Calculated properties

* the reaction H2O* → OH* + H* on Mo(110) precovered with 10.7 F per nm², 1.12 nm² cell: RPBE//rev-vdW-DF2 (remark: not checked against measurements; the layer has a lower arrangement that the search missed) Δ$_r$E for separately adsorbed species -0.87 eV
* hafnium oxide [No. 29], tantalum substituting for hafnium, N↑ − N↓ equivalent to 1 μB at q = -4 and 0 μB at q = -5: HSE06 (remark: an unsure charge correction; such energies were too low in their lab check) vertical photoionisation energy for electron release from charge state -5 1.12 eV, vertical transition energy for radiative hole capture, initial charge state -5 4.97 eV
* Ru(0001) slab with an ordered (2×2) overlayer of O adatoms in threefold hcp positions (¼ monolayer), C atom (in C3H7ClSi; bonded to 2 H and 2 C) of reacted Si(nPr)Cl3 (split into C3H7ClSi (on O and Ru) and 2 × Cl (on Ru)), surface coverage 0.99 nm⁻²: RPBE ΔSCF on r2SCAN+rVV10 geometries (remark: its lab check passed, but had no case like this; other products may be lower) C 1s BE (vs. E$_F$, one-point calibration to experiment) 284.44 eV
* wurtzite Al0.75Sc0.25N with Mg on 6.25% of the cation sites and compensating vacancies on 2.08% of the N sites, stress-free, one quasi-random Al33Sc12Mg3N47 cell: LDA ε$_{11}$^S (static, ⊥ c) 9.59, static dielectric tensor component ε$_{33}$ at fixed strain 13.59